At the r2SCAN with half a core hole level, the mean spectrum of 8 random O atoms in amorphous InGaZnO4 (defect-free, quenched sample 1, 1 eV broadening, energy scale calibrated to ZnO's measured peak) (remark: such values missed their lab check; a learned potential made the glass) shows a rising-edge energy at 0.25 Mb in the O K-edge absorption spectrum of 531.93 eV, an E_centroid (O K-edge XAS, 528–548 eV) of 538.78 eV and a X-ray energy at which the O K-edge absorption has its only peak of 537.0 eV. At the ωB97X-D3(BJ) level, the reactant complex of the gas-phase reaction Al(CH3CH(CH3)O)(CH3)2 + SiF(OH)(OSiH3)2 → Al(OSiF(OSiH3)2)(CH3CH(CH3)O)(CH3) + CH4 (singlet; second reactant: a molecular model of a silanol beside a fluoride; surface modeled: silica) shows a d(H–C) for the bond formed by the reaction of 3.28 angstrom and a Mayer bond order of the H–C bond formed in the reaction of 0.00. According to ωB97M-V//ωB97X-D3(BJ), gaseous RhF (name: rhodium monofluoride) (remark: not checked against measurements) has a VIE of 9.29 eV, an ionization energy (adiabatic) of 9.17 eV and an EA (vertical) of 0.97 eV. At the HISS level, an aluminum-site vacancy in α-Al2O3 (R-3c) (net spin 2 μB at charge -1 and 1 μB at charge -2, in a metastable form at charge -1) (remark: such barriers missed their lab check, and real ones can be far lower) shows a Marcus barrier for valence-band hole capture by the -2 charge state of 0.04 eV. At the optB88-vdW//rev-vdW-DF2 level, IrF6 adsorbed on Ir(111) with an F precoverage of 5.8 nm⁻² (1.03 nm² cell) (remark: the same calculation in rev-vdW-DF2 missed its lab check on clean surfaces) shows an E_ads (negative if bound) of -2.40 eV and an adsorption energy difference from the bare surface (positive if weaker) of 0.13 eV. At the PBEsol on r2SCAN+rVV10 geometries level, a free-standing (011) film of 8 cation layers cut from polar orthorhombic (Pca21) ZrO2 (polar axis c, with 2 × (F⁻ added on the positive face and O replaced by F on the negative face) per 38 Å² cell) (remark: not checked against measurements; it may have no barrier to the lower form; only metastable) shows a vacuum level of the positively polarized surface relative to the negatively polarized surface of 0.27 eV. At the r2SCAN + a Boltzmann size-effect model level, Os2Al3 (I4/mmm) ((001) top surface, current along [100], single crystal with fully diffuse surfaces) (remark: not checked against measurements; its bulk resistivity comes from a calculation that missed its lab check) shows a 295 K resistivity of a square nanowire, 5 nm × 5 nm cross-section of 22.1 uOhm cm, a 295 K resistivity of a square nanowire, 10 nm × 10 nm cross-section of 16.2 uOhm cm and a 295 K resistivity of a square nanowire, 20 nm × 20 nm cross-section of 13.0 uOhm cm. At the transition-state theory on HSE06-D3(BJ)//r2SCAN+rVV10 level, the reaction O-SiH(NMe2)2* → O-SiH(NMeCH2)* + HNMe2 (hydrogen transfer between ligands; following O-H* + SiH(NMe2)3 → O-SiH(NMe2)2* + HNMe2; the grafted Si is bonded to one O of the surface) on amorphous SiO2 with a surface OH concentration of 4.1 per nm² (1.45 nm² cell) (remark: not checked against measurements; one patch of a glass that a learned potential made; the products lie above the transition state) shows a log₁₀ of the first-order rate constant for barrier crossing at 100 °C, in s⁻¹ of -19.8, a log₁₀ of the first-order rate constant for barrier crossing at 200 °C, in s⁻¹ of -12.8, a log₁₀ of the first-order rate constant for barrier crossing at 300 °C, in s⁻¹ of -8.2 and a log₁₀ of the first-order rate constant for barrier crossing at 400 °C, in s⁻¹ of -5.0. According to DFT-r2SCAN, tetragonal (P42/nmc) ZrO2 with Ce on 12.5% of the cation sites (stress-free, one quasi-random Zr28Ce4O64 cell) (remark: the same calculation in r2SCAN+rVV10 missed its lab check) has an energy relative to the polar orthorhombic Pca2_1 phase of 13.2 meV per formula unit. At the DD-PBE0 level, substitutional N on the O site in amorphous Ga-Zn-O (Ga:Zn = 5:1) (at an O site originally bonded to Ga at 1.81 Å, Ga at 1.84 Å, Zn at 2.08 Å) (remark: a learned potential made the glass; not checked against measurements, and a related check on crystals missed; one site in one model) shows a V_O filling energy per ½N2 (charge 0 vacant, -1 occupied, ε_F at the CBM, negative if energy is released) of -0.96 eV and a V_O filling energy per ½N2 (charge +2 vacant, -1 occupied, ε_F at the CBM, negative if energy is released) of -3.27 eV. At the ωB97X-D3(BJ) level, gaseous TiEt⁻ (triplet, anion of: ethyltitanium) shows a net Hirshfeld charge on the Ti atom of -0.53 e, a Hirshfeld (stockholder) charge of the coordinated ethyl group of -0.47 e, a spin population (Hirshfeld) of the titanium atom of 1.98 and an ethyl group Hirshfeld spin population of 0.02. According to transition-state theory on optB88-vdW//r2SCAN+rVV10, the reaction PhCOOH → C7H5O2* + H* (by C-H scission; PhCOOH = benzoic acid) on bare Ru(0001) (1.01 nm² cell, gas at 10 Pa) (remark: r2SCAN+rVV10 missed its lab check on sticking probabilities; with estimated vibrations) has a log10 of the forward rate constant from the adsorbed state (s⁻¹) at 250 °C of 5.7.